Computed values

With PBE0@PBE, we obtain for Al3Ga2InN6 (#156) (uniaxial strain ∥ [0001]: -1%) a calculated smallest direct gap of 3.139 eV.
Calculations on ClF2K (#166) with PBE0@PBE yield a calculated smallest direct gap of 6.279 eV.
Calculations on I6NaSn2Tl (#123) with PBEsol (remark: doubtful: the gap is so narrow that the bands may be crossed or inverted) yield a calculated smallest direct gap of 0.095 eV.
Calculations on GeN4Si2 (#11) (-2% (001) biaxial strain) with PBE yield a calculated smallest direct gap of 3.697 eV.